(0001)-oriented NbRb2F6 surface in P-3m1, outermost layer Rb, subsurface 3 F, from the bulk band edges; HSE06 hybrid DFT; EA 1.6 eV
(102)-oriented Cu2AgAsS4 surface in I-42m, outermost layer S, subsurface AgCu2AsS2, from the bulk band edges; HSE06 hybrid DFT; EA 5.0 eV
2H-NbS2 in P63/mmc, (0001) surface, ending in S over Nb, from the bulk band edges; HSE06 hybrid DFT; EA 6.0 eV
(011)-oriented Fe2K4O5 surface in P21/c, outermost layer O, subsurface K, from the bulk band edges; HSE06 hybrid DFT; EA -0.1 eV
(001)-oriented Sb8Se3S9 surface in P-1, outermost layer Se, subsurface S, 2 Sb, 2 S and Se, from the bulk band edges; r2SCAN+rVV10; EA 4.2 eV
Sr2YbSbO6 in P21/c, (10-1) surface, ending in O over O and O, from the bulk band edges; r2SCAN meta-GGA; EA 4.8 eV
(001)-oriented SnFeAg2S4 surface in I-42m, outermost layer a half layer of Ag, subsurface 2 S, pattern: 1 of 2 that end so, from the bulk band edges; r2SCAN meta-GGA; EA 4.1 eV
(010)-oriented SrTeO3·H2O surface in P21/c, outermost layer O, subsurface Te, from the bulk band edges; HSE06 hybrid DFT; EA 2.0 eV
BiZn2VO6 in P-1, (010) surface, ending in O over ZnO, from the bulk band edges; HSE06 hybrid DFT; EA 3.9 eV
(010)-oriented NiCuF4 surface in P21/c, outermost layer 2 F, subsurface CuNi, from the bulk band edges; HSE06 hybrid DFT; EA 4.8 eV
(100)-oriented AlBa2S4 surface in P-1, outermost layer S, subsurface AlS, from the bulk band edges; r2SCAN+rVV10; EA 2.8 eV
(100)-oriented Ti3Zr2Pb5O15 surface in Pmm2, outermost layer Zr2Ti3O10, subsurface Pb5O5, from the bulk band edges; HSE06 hybrid DFT; EA 2.6 eV
(10-10)-oriented AuLa3SiS7 surface in P63, outermost layer a half layer of Au, subsurface S, from the bulk band edges; r2SCAN meta-GGA; EA 3.4 eV
(11-1)-oriented InCuSeS surface in Cc, outermost layer Cu, subsurface Se, from the bulk band edges; r2SCAN meta-GGA; EA 4.9 eV
(10-10)-oriented Ba3P2S8 surface in P-3m1, outermost layer a half layer of Ba, subsurface 2 S, from the bulk band edges; r2SCAN+rVV10; EA 2.9 eV
(110)-oriented GaInCuAgTe4 surface in I-4, outermost layer Te, subsurface AgGa, from the bulk band edges; HSE06 hybrid DFT; EA 4.2 eV
(100)-oriented SnPtO4 surface in I41md, outermost layer O, subsurface PtSnO2, from the bulk band edges; r2SCAN meta-GGA; EA 5.8 eV
(10-12)-oriented BiGeTe3 surface in P-31m, outermost layer Te, subsurface Te, BiGe, Te and Te, from the bulk band edges; HSE06 hybrid DFT; EA 4.4 eV
α-FeSO4 in Cmcm, (112) surface, ending in O over O, from the bulk band edges; r2SCAN+U; EA 3.6 eV
(001)-oriented I-WCu2S4 surface, outermost layer 2 S, subsurface Cu2W, from the bulk band edges; HSE06 hybrid DFT; EA 4.0 eV
(10-12)-oriented PdCaTeO6 surface in P-31c, outermost layer 2 O, subsurface 2 O and PdTe, from the bulk band edges; r2SCAN meta-GGA; EA 5.1 eV
(103)-oriented Mn2BaP2 surface in I4/mmm, outermost layer Mn, subsurface P, from the bulk band edges; r2SCAN meta-GGA; EA 3.0 eV
(100)-oriented CuP2 surface in P21/c, outermost layer Cu, subsurface P, from the bulk band edges; HSE06 hybrid DFT; EA 3.0 eV
(1-10)-oriented CuP15 surface in P-1, outermost layer P, subsurface P, P, 2 P, P and P, from the bulk band edges; HSE06 hybrid DFT; EA 4.0 eV